Simulation summary

According to DFT-PBEsol, BaAlAuGa₂ (space group Imm2) has a lowest optical phonon at the zone centre (negative if imaginary) of 72.14 cm⁻¹, an electron-phonon coupling constant λ of 0.473 and an electrons' mean free path at 300 K of 7.263 nm.
According to HISS, Ir₅Ni (space group P4/mmm) has a calculated band gap of 0.0 eV.
According to PET-OMat-S (machine-learned potential), Ti₆IrBi (space group Pm3̄) (+1% biaxial strain parallel to (001)) (remark: without LO-TO splitting) has a highest zone-center phonon frequency of 313 cm⁻¹.
At the HISS level, In₂SbS (space group P4/mmm) shows a volume of 25 Å³ per atom.
According to DFT-PBEsol, Mg₃BN₃ (space group P4/mmm) (remark: without LO-TO splitting) has a highest zone-center phonon frequency of 1741 cm⁻¹.
According to hybrid DFT (HSE06), CsCl-type CoSi (-2.25% biaxial strain parallel to (001)) has a density of states within about 0.2 eV of the Fermi level of 0.093 states/eV per atom, a spin polarisation near the Fermi level of 49.01 %, a largest spin moment on one atom of 1.074 μB, an energy relative to the unstrained cell of 10.44 meV/atom and a mean in-plane stress, positive in tension of -7.695 GPa.
According to DFT-PBEsol, Ba₅SrS₂Se₄ (space group C2/m) has a formation energy of -2.1 eV per atom.
According to PET-OMat-S (machine-learned potential), PbGe₅Si₂ (space group Pmm2) has a lowest optical phonon at the zone centre (negative if imaginary) of 49.47 cm⁻¹.